First-principles data

Formula  Space group  Case  Theory  Result
GaAl5P2As4  P3m1, trigonal  neutral aluminum vacancy defect (site 4 of 5), vs. pure elements, 48 atoms/cell  PBEsol  E_f 4.47 eV
In6GaP4As3  Cm, monoclinic  neutral arsenic vacancy defect (next to 1 Ga and 3 In), vs. pure elements, 42 atoms/cell  PBEsol  E_f 2.24 eV
V2Pd3  P21/m, monoclinic  -  HISS  density of states within about 0.4 eV of the Fermi energy 0.790 states/eV per atom
Si2CGe  Pmc21, orthorhombic  -  LDA  density of states within about 0.4 eV of the Fermi energy 0.104 states/eV per atom
CsRbAg2Br6  I-4m2, tetragonal  -  BEEF-vdW  atomic volume 35.2 A^3/atom
scheelite-type calcium molybdate  I41/a, tetragonal  lutetium atom occupying a molybdenum lattice site, 1/8 substitution  OFR2  cell spin magnetic moment 2.998 μB; largest local spin magnetic moment μ_spin 0.480 μB
MgCuSb  P63mc, hexagonal  (10-10) slab, thickness t = 15.0 Å  PBEsol  calculated E_gap 0.00 eV
Ge3Si5  I-42m, tetragonal  phosphorus atom occupying a germanium lattice site (site 1 of 2), 1/12 substitution  PET-MAD-S 1.6 (machine-learned potential)  energy of substitution 0.13 eV